Simulation summary

Formula, Space group, Functional, Volume [Å³ per atom]
CrHF2, I41/amd, r2SCAN+U, 14.7
La2Zn2I, P63/mmc, PBE, 28.7
Zr4Ru5Rh2As6, I-4m2, PBE, 16.2
CuFrCl3, I4/mcm, r2SCAN+rVV10, 26.3